Simulation summary

Q: What does DFT-PBEsol give for C diffusion along the coincidence interface of Cu(001) with TiN(001) (matched at 13:9 surface cells, rotated by 33.7°, TiN strained by 1.5% and 1.5%) (remark: the same calculation in r2SCAN missed its lab check; an idealized interface)?
A: The migration barrier of the interstitial C (along [110]) is 1.18 eV and the migration barrier of the interstitial C (along [-110]) is 1.18 eV.

Q: What does harmonic transition-state theory on r2SCAN+rVV10//rev-vdW-DF2 give for cleavage of Si2Cl6* into SiCl2SiCl3* + Cl* on a CoSi2(111) slab terminated by Si and pre-covered by 3.4 acac per nm² (1.49 nm² cell, acac: acetylacetonate) (remark: the same calculation in rev-vdW-DF2 missed its lab check on clean surfaces' barriers; the layer has a lower arrangement that the search missed; counts from the reactant's rearranged layer; the top may be too high, as its layer is in a higher form than the reactant's; the barrier may be too low, as DFT didn't follow the whole path; may be too fast, as any rise to the separated fragments isn't counted)?
A: The log10 of the reaction probability per collision from the gas (300 °C, if the layer doesn't block it) is -17.2.

Q: What does hybrid DFT (HSE06) give for a Si vacancy near the interface of HfO2/SiO2 on Si0.5Ge0.5(001) strained to Si (7.4 Å into the Si0.5Ge0.5 from interface 1, the upper (001) face of Si0.5Ge0.5 against SiO2, at a site bonded to 4 Si) (remark: one site in one model; one charge is only metastable; the defect moves or rebonds away from this site; a nearby site is lower; a lower state of another sort isn't counted; its rebonding leaves an atom further out short of a bond; not converged with the cell's size; this method missed its lab check)?
A: The transition level above valence band of Si0.5Ge0.5 (+1/0) is 1.03 eV, the transition level below conduction band of Si0.5Ge0.5 (+1/0) is -0.30 eV, the transition level above valence band of amorphous SiO2 (+1/0) is 5.55 eV, the transition level below conduction band of amorphous SiO2 (+1/0) is 1.93 eV, the transition level above valence band of amorphous HfO2 (+1/0) is 4.76 eV and the transition level below conduction band of amorphous HfO2 (+1/0) is 0.79 eV.

Q: What does one-shot HSE06 on r2SCAN+rVV10 orbitals and geometries give for a free-standing (111) film of 5 cation layers cut from cubic (fluorite, Fm-3m) CeO2 (with 3 HCl taken up on each face per 51 Å² cell) (remark: not checked against measurements; sensitive to the arrangement of H; one-shot gaps come out too wide in this compound; the k-mesh can miss a band edge)?
A: The electron affinity (from the bulk band edge, mean of both faces) is 4.53 eV.